compound; space group; method; formation energy [eV per atom]; expt.
Cu4SiAs3P5; P1; HSE06; -0.14; -
FeNiP; P-62m; PBE; -0.50; -
CsCu2P4; I4/mmm; r2SCAN; -0.31; -
GeP2S; Pmn21; r²SCAN+rVV10; -0.11; -
CsGaI3; Pm-3m; r²SCAN+rVV10; -0.99; -
Nb5Si3; I4/mcm; r2SCAN; -0.74; formation enthalpy = -452.2 kJ/mol
K2NaGaAs2; Ibam; r²SCAN+rVV10; -0.65; -
Rb2KInF6; C2/c; r2SCAN; -2.96; -